{"formula": "Zr2Pt3Al", "sg": "R-3m", "xc": "AM05", "formation energy [eV per atom]": -0.99}
{"formula": "CaAgPO4", "sg": "I-4", "xc": "vdW-DF-cx", "formation energy [eV per atom]": -2.13}
{"formula": "BaPdO3", "sg": "C2/m", "xc": "vdW-DF", "formation energy [eV per atom]": -1.79}
{"formula": "Zr2VB4", "sg": "Immm", "xc": "optB88-vdW", "remark": "doubtful: it includes the strain energy of another functional's geometry", "formation energy [eV per atom]": -0.66}